Calculated properties

Si0.5Ge0.5(100) surface with OH on the Si atom and H on the Ge atom of every dimer, on alternating sides of the dimer row, etch step (*GeH)(*Si)2Si(OH) + HBr(g) → (*GeH)(*Si)2SiBr + H2O(g) (HBr replacing OH), Si site with initial bond lengths Si–O 1.66 Å, Si–Si 2.35 and 2.36 Å, Si–Ge 2.47 Å, cleavage of the 1.66 Å bond, 1.22 nm² surface cell; r2SCAN+rVV10 (remark: one random arrangement of the alloy); newly formed Si–Br bond distance in the product state 2.26 Å